Simulation summary

r²SCAN predicts that RhIr8 [I4/mmm] has an absorption cross section per particle volume (C<sub>abs</sub>/V) for a small sphere immersed in water, 400 to 700 nm of 6.8 μm²/μm³ and an absorption cross section per particle volume (C<sub>abs</sub>/V) for a small sphere immersed in water, 700 to 1350 nm of 1.9 μm²/μm³. r2SCAN+rVV10 gives tetragonal BaRuInP [P4/nmm] an average volume of barium atoms by Bader partitioning of 29.1 Å^3, an average volume of ruthenium atoms by Bader partitioning of 16.9 Å^3, an average volume of indium atoms by Bader partitioning of 33.8 Å^3 and an average volume of phosphorus atoms by Bader partitioning of 21.5 Å^3.